Simulation summary

Compound	Case	Theory	Remark	¹⁷O quadrupolar coupling constant C_Q [MHz]
underdense amorphous InGaZnO₄ of density 5.24 g/cm³	O atom (bonded to 2 In and 1 Ga; 3.74 Å from the defect) at interstitial H (charge -1; as a hydroxyl; nearest metals In at 2.4 Å, In at 2.5 Å, Zn at 2.6 Å, Zn at 2.8 Å and Ga at 3.1 Å)	LAK on r²SCAN geometries	such values missed their lab check; a learned potential made the glass; metals trap two of the electrons, and in HSE06 such forms are almost never as stable as charge +1; includes a lasting rearrangement of the glass	5.39